DFT results

According to DFT-PBEsol, the band of the antisymmetric Si-O stretch of OH bonded to Si (one mode per cell) at the reacting site after the step Si-O-H* + HfCl4 → Si-O-HfCl3* + HCl (earlier: SiCl4 binds at O-H and loses Cl as HCl, then H2O replaces the grafted group's Cl with OH, releasing HCl (three times)) on α-cristobalite SiO2(101) slab bearing 4.9 single silanols (≡Si-OH) per square nanometer of surface (slab model with a cell area of 1.6 nm²) (remark: the product may have lower forms) has a mean internuclear distance r of the bonds taking part in the stretch of 1.628 angstrom.
At the rev-vdW-DF2 level, the band of the antisymmetric Si-N stretch of NH bonded to two Si (mixed with the Si-O stretch of OH bonded to Si; one mode per cell) at the reacting site before the step O-H* + HfCl4 → O-HfCl3* + HCl on β-Si3N4(0001) covered with OH (6.0 nm⁻²) and NH (6.0 nm⁻²) (slab model with a cell area of 1.5 nm²) shows a mean internuclear distance r of the bonds taking part in the stretch of 1.727 angstrom.
At the DFT-PBEsol level, the band of the symmetric Ru-F stretch of F bonded to three Ru (one mode per cell) at the reacting site before the step WF5* → WF4* + F* (earlier: WF6 dissociates at its bond to F) on bare Ru(0001) (1.0 nm² cell) shows a mean internuclear distance r of the bonds taking part in the stretch of 2.233 angstrom.
According to DFT-PBEsol, the band of the Ga-O stretch of O bonded to Ga and Si (the higher in wavenumber of 2 such; one mode per cell) at the reacting site after the step O-H* + O-Si(SiCl3)Cl2* → (O)2Si(SiCl3)Cl* + HCl (earlier: Si2Cl6 binds at O-H and loses Cl as HCl; SiCl3 = trichlorosilyl) on a-InGaZnO4 (6.9 OH/nm²) (slab model with a cell area of 1.2 nm²) (remark: one small patch, and a learned potential made the glass; another conformer than in r2SCAN+rVV10; the product may have lower forms) has a mean internuclear distance r of the bonds taking part in the stretch of 1.806 angstrom.
According to rev-vdW-DF2, the band of the B-Cl stretch of Cl bonded to B and two Mo (mixed with the Mo-B stretch of B bonded to two Cl and three Mo; B-Cl stretch of Cl bonded to B and Mo; one mode per cell) at the reacting site after the step BCl3 → BCl2* + Cl* on bare Mo(110) surface (slab model with a cell area of 1.1 nm²) (remark: the product may have lower forms) has a mean internuclear distance r of the bonds taking part in the stretch of 1.931 angstrom.
According to rev-vdW-DF2, the band of the O-H stretch of weakly hydrogen-bonded OH bonded to two Al (2 modes per cell) at the reacting site before the step O-H* + (O)2MoF4* → (O)3MoF3* + HF (earlier: MoF6 binds at O-H and loses F as HF, then the grafted group loses F as HF to another O-H) on hydroxylated α-Al2O3(0001), with 15.3 bridging OH per nm² (1.4 nm² cell) has a mean internuclear distance r of the bonds taking part in the stretch of 0.973 angstrom.
According to DFT-PBEsol, the band of the antisymmetric Hf-O stretch of O bonded to three Hf (mixed with the antisymmetric Hf-O stretch of O bonded to two Hf; skeletal bend at Hf bonded to seven O; one mode per cell) at the reacting site after the step (O)2HfCl2* + H2O → (O)2HfCl(OH)* + HCl (earlier: HfCl4 binds at O-H and loses Cl as HCl, then the grafted group loses Cl as HCl to another O-H) on hydroxylated (-111) face of monoclinic-phase HfO2 with singly coordinated OH at 2.3 nm⁻² and bridging OH at 2.3 nm⁻² (slab model with a cell area of 1.3 nm²) (remark: the product may have lower forms) has a mean internuclear distance r of the bonds taking part in the stretch of 1.957 angstrom.